Simulation summary

Task: estimate the r2SCAN meta-GGA result for the 90-degree Shockley partial in AlSb (space group No. 216) (Burgers vector 1/6⟨112⟩, line along ⟨110⟩, glide plane (111), core structure: glide set, with the single-period reconstruction, dipole array with cores 21 Å apart) (remark: not checked against measurements; the cell has little or no gap, so it may not be converged).
Answer: shortest Al-Sb bond length at the Al core 2.63 Å, maximum Al–Sb bond length at the Al core 2.76 Å and d(Al-Al) at the Al core 2.67 Å